Calculated properties

With RPBE, we obtain for 2-atom Bi nucleus on a Ru(0001) substrate (lowest-energy structure found, unreacted with the surface) (remark: the same calculation in r2SCAN+rVV10 missed its lab check) a binding energy per atom relative to isolated adatoms (positive = bound) of 0.04 eV, an E_detach (one atom to an isolated adatom) of 0.08 eV and a binding energy per atom relative to free atoms (positive = bound) of 3.64 eV.

Calculations on Al_2 cluster on the clean Ti-terminated TiN(111) surface (lowest-energy structure found, unreacted with the surface) with DFT (PBEsol) (remark: the same calculation in r2SCAN+rVV10 missed its lab check; the program warned about an electronic state; the slab's magnetism may be an artefact) yield a binding energy per atom relative to isolated adatoms (positive = bound) of 0.20 eV, an E_detach (one atom to an isolated adatom) of 0.39 eV, a formation energy per atom with respect to bulk metal of -0.25 eV and a binding energy per atom relative to free atoms (positive = bound) of 4.05 eV.